When C6H5Ag2BrO5S (space group P2_1/c) is calculated with HSE, the calculated layer band gap is 3.81 eV. We ran r2SCAN+rVV10 with HSE06 band edges on N on S's site in ZnIn2Se2S2 (space group P1) (site 1a at 0.35 0.37 0.25, in the growth that favours it most) and found that its formation energy with Fermi level at valence band top (charge +3) is 3.81 eV, its formation energy with Fermi level at valence band top (charge +2) is 3.52 eV, its formation energy with Fermi level at valence band top (charge 0) is 2.98 eV and its formation energy with Fermi level at valence band top (charge -1) is 4.02 eV. When W on Hf's site next to Y on Zr's site in HfZrO4 (space group Pc) (an ordered alloy) is calculated with PBE0, the transition level above valence band (+1/0) is 3.56 eV, the transition level above valence band (0/-1) is 4.08 eV, the transition level above valence band (-1/-2) is 5.36 eV and the transition level above valence band (-2/-3) is 5.45 eV. When the (001) surface of ThSe2 (space group Pnma) (ending in Se over Th, from the bulk band edges) is calculated with HSE, the ionization energy is 5.00 eV. We ran HSE on a (110) slab of Ag3Sn2Ge3P6 (space group I-43m) (Ag2Sn2P2 termination above 2 Ag, from the bulk band edges) and found that its ionization energy is 4.77 eV. When a europium-for-zinc substitution (Eu_Zn) in Zn2GaPN4 (space group I-4) (site 2c at 0 0.5 0.25) is calculated with HSE, the transition level above valence band (+1/0) is 1.96 eV and the transition level below conduction band (+1/0) is 1.93 eV. When the nitrogen-vacancy pair (N_O–v_La) in A-lanthana is calculated with r²SCAN (remark: N_O–v_La(+4) may not be converged), the metastable transition level above valence band (+4/+3) is 1.05 eV. When C and N on each other's sites in Al8C3N4 (space group R-3m) (charge: 0) is calculated with r²SCAN, the energy to exchange two nearby atoms is -1.80 eV.